Computed values

Crystal, Symmetry, System, experimental value, Theory, Result
monoclinic Ti23N30, C2/m, -, -, r²SCAN, volume per atom 11 A^3/atom
Nb4MoO13, Pm, -, -, r²SCAN, ΔE vs. competing phases 18 meV atom⁻¹
orthorhombic AlFe2B2, Cmmm, spin-paired calculation, -, r²SCAN, D_calc 6.06 g cm⁻³; cohesive energy per atom 5.23 eV atom⁻¹; DOS(E_F) 0.624 per eV per atom
monoclinic TcSnTi2Zr4Se16, C2/m, -, -, r2SCAN+rVV10, D_calc 5.48 g cm⁻³; ΔE vs. competing phases 70 meV atom⁻¹; cohesive energy per atom 4.78 eV atom⁻¹
monoclinic LaI2Cl, P21/m, -, -, r2SCAN+rVV10, shear modulus μ 16 GPa; elastic modulus 41 GPa
Ca3Ga, Cmcm, -, -, r²SCAN, magnetic moment per atom 0.1 μB/atom
tetragonal ReW4Si10, I4/m, -, -, r²SCAN, compression modulus 236 GPa
ZnSiAs2, P-42c, -, -, r²SCAN, ionisation energy of a hydrogen-like donor 14.5 meV; a_B* of a hydrogen-like donor 38.3 Å; total (electronic + ionic) dielectric constant ε_0 for screening of a point charge 12.9
Pt14CuGe, P2/m, (12-2) surface, -, r²SCAN, vacuum work function 5.6 eV
orthorhombic Al4InP5(530) surface, Cmc21, -, -, r²SCAN, surface energy 0.9 J/m2
rhombohedral ScYO3, R-3, -, "ScYO3 (perovskite, Pnma): density 4.931 g/cm³ (from unit-cell volume)", r²SCAN, D_calc 4.63 g cm⁻³; ΔE vs. competing phases 61 meV atom⁻¹; cohesive energy per atom 7.14 eV atom⁻¹
orthorhombic Ag2CaSiS4, I222, -, -, r2SCAN+rVV10, compression modulus 55 GPa